{"formula": "ScGe₂SbTe₅", "sg": "#156", "case": "As_{Te} defect (next to 3 Ge and 3 Sc), 1 of 20 replaced", "xc": "rev-vdW-DF2", "a [angstrom]": 4.188, "unit-cell edge length c [angstrom]": 17.01, "average bond length at the dopant site (6 nearest neighbors) [angstrom]": 2.827, "per-atom volume change ΔV/V_0 [%]": -1.484}
{"formula": "AlInPAs", "sg": "#156", "xc": "DFT (PBE)", "a [angstrom]": 4.106, "unit-cell edge length c [angstrom]": 6.800, "ρ_calc [g/cm³]": 4.143, "mean nearest-neighbour distance [angstrom]": 2.499, "average nearest-neighbor distance around As (CN = 4) [angstrom]": 2.564}
{"formula": "Ni₂₀Fe₃B₆", "sg": "#225", "xc": "DFT (PBE)", "a [angstrom]": 10.47, "lab value": "a = 10.501 Å (Cr23C6 type)"}
{"formula": "In₂Sc₃N₅", "sg": "#12", "case": "Ti_{Sc} defect (site 1 of 2), 16.7% Ti doping", "xc": "DFT (PBE)", "a [angstrom]": 10.74, "unit cell dimension b [angstrom]": 3.245, "unit-cell edge length c [angstrom]": 7.918, "average bond length at the dopant site (6 nearest neighbors) [angstrom]": 2.195, "per-atom volume change ΔV/V_0 [%]": -1.343}
{"formula": "Ni₃Pt₂CoFe₂", "sg": "#12", "case": "Zn_{Fe} defect (site 1 of 2), 25% Zn doping", "xc": "DFT (PBE)", "a [angstrom]": 8.977, "unit cell dimension b [angstrom]": 5.304, "unit-cell edge length c [angstrom]": 5.195, "average bond length at the dopant site (12 nearest neighbors) [angstrom]": 2.628, "per-atom volume change ΔV/V_0 [%]": 0.738}
{"formula": "AuNiO2", "sg": "P-4m2", "case": "Cl substituting for O (next to 4 Ni), 12.5% Cl", "xc": "DFT (PBEsol)", "a [angstrom]": 3.039, "unit-cell edge length c [angstrom]": 11.07, "average bond length at the dopant site (4 nearest neighbors) [angstrom]": 2.107, "per-atom volume change ΔV/V_0 [%]": 8.303}
{"formula": "clinopyroxene calcium magnesium metasilicate", "case": "Bi_{Mg} defect, 1 of 4 replaced", "xc": "DFT (PBEsol)", "a [angstrom]": 9.838, "unit cell dimension b [angstrom]": 9.277, "unit-cell edge length c [angstrom]": 5.364, "average bond length at the dopant site (6 nearest neighbors) [angstrom]": 2.401, "per-atom volume change ΔV/V_0 [%]": 6.679}
{"formula": "MoTe2", "case": "sheet", "xc": "DFT (PBEsol)", "a [angstrom]": 3.483, "mean nearest-neighbour distance [angstrom]": 2.700, "thickness t measured between outermost atomic centres [angstrom]": 3.605, "average nearest-neighbor distance around Te (CN = 3) [angstrom]": 2.700}